{"formula": "clean Ir(111) surface", "case": "Cl atom (in Cl4Ta; bonded to Ta) of the adsorbed product of the step TaCl5 → TaCl4* + Cl*, coverage 0.98 per nm²", "xc": "PBEsol ΔSCF on r²SCAN+rVV10 geometries", "remark": "not checked against measurements; the product may have lower forms", "ΔE_B(Cl 2p3/2) + Φ(adsorbate-free surface), relative to the average over 5 Cl bonded to Ta in gaseous TaCl₅ [eV]": -1.82}
{"formula": "monoclinic hafnium oxide", "case": "substitutional W on the Hf site neighboring substitutional Si on the Hf site, in its lowest form at each charge", "xc": "r2SCAN", "remark": "not checked against measurements", "relaxation volume at charge +1, Fermi level at the top of the valence band [Å^3]": -4.7, "relaxation volume for q = +1, E_F at the CBM [Å^3]": -3.8}
{"formula": "(011̄2) InF₃", "case": "reaction In(dmae)* + F* + Hdmae(g) → In(dmae)2* + HF(g) (dmae = 2-dimethylaminoethoxide) at a top In atom (originally bonded to 6 F), 1.17 nm² cell", "xc": "HSE06-D3(BJ)//r²SCAN+rVV10", "remark": "not checked against measurements", "reaction energy of ligand uptake [eV]": -0.43}
{"formula": "wurtzite GaN", "sg": "P63mc", "case": "In on Ga's site next to interstitial H, in its lowest form at each charge", "xc": "DD-r²SCAN", "remark": "not checked against measurements", "relaxation volume at charge +1, Fermi level at the top of the valence band [Å^3]": 10.4, "relaxation volume for q = +1, E_F at the CBM [Å^3]": 16.4, "sensitivity of the defect formation energy to biaxial tensile strain in the (001) plane, charge state +1, electron chemical potential at the VBM [meV/%]": -220, "rate of change of the formation energy with uniaxial-stress tensile strain along [100], q = +1, Fermi energy at the valence band edge, lowest value over orientations [meV/%]": -106, "max ∂E_form/∂ε for [100] uniaxial stress, tension positive, maximum taken over orientations, charge state q = +1, ε_F = VBM [meV/%]": -58}
{"formula": "the transition state of the gas-phase silylation Ta((CH3)3CN)(N(CH3)2)3 + SiH2Cl2 → Ta((CH3)3CN)(N(CH3)2)2(SiHCl2) + HN(CH3)2", "case": "singlet path", "xc": "ωB97X-D3(BJ)", "bond-forming H···N distance [Å]": 1.25, "MBO of the forming H–N bond": 0.39}
{"formula": "the aqueous cleavage of the Si-O bond of Si(OSiH3)(OH)2-OH (a cluster model of SiO2) by HF2⁻ with NH4⁺", "case": "3 further explicit waters, etchant at 1 mol/L, its parts already together, associative path", "xc": "ωB97M-V/SMD//B3LYP-D4", "remark": "this method missed its lab check", "gas-phase electronic contribution to the activation free energy at 25 °C [kJ/mol]": -34.1, "continuum solvation contribution to the Gibbs energy of activation at 25 °C [kJ/mol]": 13.3, "contribution of the zero-point energy change to the free energy of activation at 25 °C [kJ/mol]": 9.9, "thermal enthalpy correction to ΔG‡ (excluding ZPE) at 25 °C [kJ/mol]": -3.9, "activation entropy term −TΔS‡ at 25 °C [kJ/mol]": 61.1}
{"formula": "AlN (aluminum nitride)", "case": "interstitial N neighboring substitutional Ge on the Al site, charge -1, spin 1/2, about Cs symmetry, nucleus: N with 1 N at 1.47 Å, 1 Ge at 1.79 Å and 3 Al at 2.02 to 2.18 Å, part of the defect, 1.79 Å from the atom with the most spin", "xc": "r²SCAN on HSE06 geometries", "remark": "this charge is never the stable one", "e²Qq/h (¹⁴N) [MHz]": 5.40, "Voronoi spin population of the atom [electrons]": -0.010}
{"formula": "4H-SiC(0001) with each outermost Si capped by one OH", "case": "surface O atom (bonded to H and Si, and to Al of the adsorbate; donating an H bond to O; 0.1 Å above the adsorbate-free surface's top heavy atom) beside intact adsorbed AlMe3, coverage 1.02 per nm²", "xc": "r²SCAN ΔSCF on r²SCAN+rVV10 geometries", "remark": "its lab check passed, but had no case like this; an idealized termination", "O 1s BE (vs. E_vac of the adsorbate-free surface, one-point calibration to experiment) [eV]": 537.34}
{"formula": "Si (silicon)", "case": "substitutional Ag atom, charge +1, spin 1, about Cs symmetry, nucleus: Si with 4 Si at 2.35 to 2.36 Å, 6.79 Å from the atom with the most spin, mean of 5 alike", "xc": "r²SCAN on HSE06 geometries", "remark": "the ground state is unsure; the isotropic part lacks core polarization", "²⁹Si isotropic hyperfine coupling constant [MHz]": -10.2, "²⁹Si anisotropic hyperfine parameter b (with A∥ = a + 2b) [MHz]": -2.24}
{"formula": "cubic yttrium oxide", "sg": "Ia3̄", "case": "substitutional Bi on the Y site, charge -1, spin 1/2, on the Y site with 6 O at a mean 2.28 Å, about C3 symmetry, nucleus: O with 4 Y at 2.25 to 2.32 Å, 5.69 Å from the atom with the most spin, mean of 3 alike", "xc": "HSE06", "remark": "this charge is never the stable one", "¹⁷O Fermi contact term [MHz]": -1.31, "¹⁷O dipolar hyperfine coupling T (A∥ = a_iso + 2T) [MHz]": -0.29, "eQV_zz/h at the ¹⁷O nucleus [MHz]": -0.84, "quadrupole asymmetry parameter": 0.46, "Voronoi spin population of the atom [electrons]": 0.001, "site-projected net spin of p character (PAW sphere) [electrons]": 0.001}
{"formula": "beta-Ga2O3", "sg": "C2/m", "case": "Be on Ga's site next to a vacancy of Ga, charge -1, spin 1/2, on the Ga site with 4 O at a mean 1.84 Å and the Ga site with 6 O at a mean 2.00 Å, about C1 symmetry, nucleus: Ga with 6 O at 1.89 to 2.20 Å, 2.2 Å from the atom with the most spin", "xc": "HSE06", "remark": "this charge is never the stable one; the ground state is unsure", "C_Q(⁶⁹Ga) [MHz]": 14.9, "quadrupole asymmetry parameter": 0.40, "Voronoi spin population of the atom [electrons]": 0.000, "s-orbital spin population in the atom's PAW sphere [electrons]": -0.001, "site-projected net spin of p character (PAW sphere) [electrons]": -0.001, "N_d↑ − N_d↓ in the atom's PAW sphere [electrons]": 0.001}
{"formula": "reaction HI* → H* + I* on Ru(0001) precovered with 1.3 PhEt per nm²", "case": "1.59 nm² cell, PhEt: ethylbenzene", "xc": "harmonic transition-state theory on r²SCAN+rVV10//rev-vdW-DF2", "remark": "the same calculation in rev-vdW-DF2 missed its lab check on clean surfaces' barriers; any barrier to entering the layer is left out", "log10 of the reactive uptake coefficient at 300 °C, excluding site blocking by the layer": 0.0}
{"formula": "MoCl₅/hexagonal La₂O₃(0001) (clean)", "case": "coverage 0.83 per nm², intact", "xc": "r²SCAN+rVV10", "adsorbate net charge from Bader analysis [e]": -0.58, "adsorption-induced vacuum level shift [eV]": 0.99, "modulus of the adsorbate's Hirshfeld-projected spin magnetic moment [Bohr magnetons]": 1.02}
{"formula": "gaseous ClO3F", "case": "name: fluorotrioxochlorine", "xc": "binary-encounter-Bethe (BEB) theory on G0W0 levels//ωB97X-D3(BJ)", "remark": "not checked against measurements", "k_ion (Maxwellian electrons, k_BT = 2 eV) [m³/s]": 2.4e-17, "k_ion (Maxwellian electrons, k_BT = 3 eV) [m³/s]": 3.7e-16, "k_ion (Maxwellian electrons, k_BT = 5 eV) [m³/s]": 4.1e-15, "k_ion (Maxwellian electrons, k_BT = 10 eV) [m³/s]": 3.2e-14}
{"formula": "a-In-Ga-O (cation ratio In:Ga = 1:5)", "case": "Ga atom (bonded to 4 O at 1.79 to 1.93 Å), defect-free, quenched sample 4", "xc": "r²SCAN with semicore states", "remark": "such values missed their lab check; a learned potential made the glass; the sign means little, as η is near 1", "⁷¹Ga QCC (C_Q) [MHz]": 21.3}
{"formula": "amorphous InGaZnO_x (In/Ga/Zn molar ratio 1/3/6)", "case": "O atom (bonded to 1 In, 1 Ga and 2 Zn; 3.04 Å from the defect) at an O vacancy holding two H (charge 0; as two H on metals; the missing O was bonded to 1 Ga and 3 Zn; nearest metals Ga at 1.6 Å, Zn at 2.1 Å, Zn at 2.2 Å, Zn at 2.7 Å and Zn at 3.4 Å)", "xc": "LAK on r²SCAN geometries", "remark": "such values missed their lab check; a learned potential made the glass; the sign means little, as η is near 1", "¹⁷O quadrupolar coupling constant C_Q [MHz]": -2.47}
{"formula": "single Ni adatom on Au(111) with both in-plane lattice constants reduced by 1.5%", "xc": "RPBE", "remark": "the same calculation in r2SCAN+rVV10 missed its lab check on metal adatoms", "adsorption energy referenced to the isolated gas-phase atom (negative if bound) [eV]": -2.459}
{"formula": "a-Ga-Zn-O (cation ratio Ga:Zn = 1:5)", "case": "Zn atom (bonded to 4 O; 2.42 Å from the defect) at an O vacancy (charge +2; the missing O was bonded to 1 Ga and 3 Zn; nearest metals Zn at 2.2 Å, Zn at 2.4 Å, Zn at 2.8 Å, Ga at 2.9 Å and Ga at 3.1 Å)", "xc": "HSE06 on r²SCAN geometries", "remark": "such values missed their lab check; a learned potential made the glass; includes a lasting rearrangement of the glass", "⁶⁷Zn quadrupolar coupling constant C_Q [MHz]": 23.7}
{"formula": "bare monoclinic ZrO2(-111)", "case": "Cl atom (bonded to Ta; Cl-Ta 2.32 Å) of intact adsorbed TaCl5, coverage 0.75 per nm²", "xc": "HSE06 ΔSCF on r²SCAN+rVV10 geometries", "remark": "its lab check passed, but had no case like this", "Cl 2p3/2 BE (vs. E_vac of the adsorbate-free surface, one-point calibration to experiment) [eV]": 203.69}
{"formula": "TiO₂ (titanium dioxide)", "sg": "P4₂/mnm", "case": "cleavage along the (001) plane, rutile-type structure, cut between atomic planes 1.48 Å apart, with Ti and O outermost on both sides", "xc": "r2SCAN", "remark": "on a k-mesh that may miss the band edges", "theoretical energy gap E_g after rigid separation to a large distance [eV]": 1.70}
{"formula": "amorphous In-Ga-Zn oxide (In:Ga:Zn = 3:2:1)", "case": "In atom (neighbours O at 2.07, 2.12, 2.23, 2.39 and 2.39 Å; H at 1.77 Å; nearest metal In at 3.12 Å; 1.77 Å from the defect) at an O vacancy holding two H (charge 0; as two H on metals; the missing O was bonded to 3 In and 1 Ga; nearest metals In at 2.1 Å, Ga at 2.2 Å, In at 2.4 Å, In at 2.4 Å and Ga at 3.7 Å)", "xc": "LAK on r²SCAN geometries", "remark": "such values missed their lab check, which had only other elements; a learned potential made the glass", "C_Q(¹¹⁵In) [MHz]": 402, "η (EFG)": 0.81}
{"formula": "Ge(100)-(2×1):H,OH (one of each per dimer, OH at the same end of every dimer in a row)", "case": "band of the Ge-O stretch of OH bonded to Ge (4 modes per cell) at the reacting site before the step O-H* + HfCl4 → O-HfCl3* + HCl, 1.3 nm² cell", "xc": "rev-vdW-DF2", "intensity-weighted band centre (harmonic) [1/cm]": 621}
{"formula": "a-In-Ga-O (cation ratio In:Ga = 1:1)", "case": "O atom (bonded to 2 In and 2 Ga at 1.89 to 2.30 Å), defect-free, quenched sample 6", "xc": "LAK on r²SCAN geometries", "remark": "such values missed their lab check; a learned potential made the glass", "¹⁷O quadrupolar coupling constant C_Q [MHz]": -3.20}
{"formula": "bixbyite indium oxide", "case": "substitutional Zn on the In site neighboring substitutional N on the O site, charge +1, spin 1/2, on the In site with 6 O at a mean 2.19 Å, about C1 symmetry, nucleus: In with 5 O at 2.12 to 2.24 Å and 1 N at 2.29 Å, 2.29 Å from the atom with the most spin", "xc": "DD-PBE0 on HSE06 geometries", "remark": "the sign means little, as η is near 1", "NQCC of ¹¹⁵In [MHz]": -111}
{"formula": "Cl diffusion along the coincidence interface of Rh(111) with Ti-terminated TiN(111)", "case": "matched at 16:13 surface cells, rotated by 13.9°, TiN strained by -0.4% and -0.4%", "xc": "RPBE", "remark": "the same calculation in r2SCAN missed its lab check; an idealized interface", "energy difference between substitutional Cl and the most stable state of Cl there [eV]": 0.16, "energy of the Cl_Rh–V_Rh pair relative to the most stable Cl state there [eV]": 0.00, "ΔE of the Cl interstitial or interstitialcy vs. the most stable Cl configuration there [eV]": 1.64}
{"formula": "a shorted capacitor of polar (Pca21) Hf0.5Zr0.5O2 (001) between Mo(110) electrodes", "case": "8 cation planes thick, ordered alloy, at +1% biaxial strain, bcc Mo strained to fit the film, abrupt single-domain model, polarization counted from cubic fluorite", "xc": "TASK on r²SCAN+rVV10 geometries", "remark": "not checked against measurements", "E_⊥ in the film (normal to the film plane, negative if opposing P) [MV/cm]": -1.4}
{"formula": "MFM capacitor at V = 0 (film: Pca21 Hf₀.₅Zr₀.₅O₂ (001), both electrodes: TiN (111) with Ti termination)", "case": "8 cation planes thick, ordered alloy, rock-salt TiN strained to fit the film, abrupt single-domain model, polarization counted from cubic fluorite, with Ru in place of the metal of the electrode's first plane at its top interface, polarized away from the top interface", "xc": "RPBE on r²SCAN+rVV10 geometries", "remark": "not checked against measurements; the film became distorted at an interface; the reference film became distorted at an interface", "top-interface electron barrier change from the unmodified interface [eV]": 0.37}
{"formula": "alpha-quartz germanium dioxide", "case": "substitutional Al on the Ge site neighboring substitutional Al on the Ge site, charge -1, spin 1/2, about C1 symmetry, nucleus: Ge with 4 O at 1.70 to 1.75 Å, 3.66 Å from the atom with the most spin", "xc": "HSE06", "remark": "the isotropic part lacks core polarization", "isotropic ⁷³Ge hyperfine constant [MHz]": 0.97, "uniaxial part (A∥ − A_iso)/2 of the Ge-73 hyperfine tensor [MHz]": -0.07}
{"formula": "transition state of the gas-phase protolysis Ti(CH3)2Cp2 + HI → Ti(CH3)2CpI + CpH", "case": "singlet path, step 1 of 2", "xc": "ωB97X-D3(BJ)", "magnitude of ν_imag [1/cm]": 207, "Hirshfeld charge of the first reactant fragment [e]": 0.39}
{"formula": "Ni₂Si (dinickel silicide)", "sg": "Pnma", "case": "interstitial S, another low site, S next to 5 Ni and 2 Si, 1.54 Å from the nearest ideal Si site", "xc": "r2SCAN", "remark": "rough, from a coarse k-mesh", "relaxation volume [Å^3]": 20.6}
{"formula": "amorphous In-Ga-Zn oxide (In:Ga:Zn = 4:2:3)", "case": "Zn atom (with a share of the trapped electrons; neighbours O at 1.91, 1.98 and 2.33 Å; nearest metal Ga at 2.50 Å; 1.72 Å from the defect) at an O vacancy (charge 0; the missing O was bonded to 1 In, 1 Ga and 2 Zn; nearest metals Ga at 1.5 Å, Zn at 1.7 Å, Zn at 2.1 Å, In at 2.4 Å and Zn at 3.4 Å)", "xc": "HSE06 ΔSCF on r²SCAN geometries", "remark": "not checked against measurements; a learned potential made the glass", "E_B(Zn 2p) − ⟨E_B(Zn 2p, defect-free film)⟩ [eV]": 0.37}
{"formula": "decomposition of adsorbed SiH(CH₃)₃ to adsorbed SiH(CH₃)₂ and adsorbed CH₃ on Mo(110) with 10.7 preadsorbed F atoms per nm²", "case": "1.12 nm² cell", "xc": "RPBE//rev-vdW-DF2", "remark": "the layer has a lower arrangement that the search missed; the layer rearranges into a higher form than its reference, and a lower one may exist; only an estimate, as no saddle converged", "transition-state energy referenced to the vapour-phase reactant [eV]": 1.76}